DFT results

cubic yttrium oxide in Ia-3, hydrogen–hydrogen complex (H_i–H_i), charge 0, atom: Y with 6 O at 2.23 to 2.36 Å and 1 H at 2.36 Å, 2.4 Å from the defect by HSE06 ΔSCF on r²SCAN geometries (remark: such values missed their lab check, which had only other elements) -> Y 3d binding energy shift with respect to the corresponding site in the pristine bulk 0.14 eV, Y 3d binding energy minus its site-averaged value in the defect-free lattice 0.11 eV